PtSeTe [P3m1, #156], (11-20) surface, 7.8 Å film; PW91; density of states within about 0.2 eV of the Fermi level 0.657 states/eV per atom
ZrSn2S5Se [P3m1, #156], As incorporated on the S sublattice (As_S) (site 2 of 5), 5% As; PBE+D3(BJ) (remark: doubtful: the moment doesn't fit the electron count, so bands are partly filled on this k-mesh); net spin moment of the cell 0.800 μB; largest spin moment on one atom 0.244 μB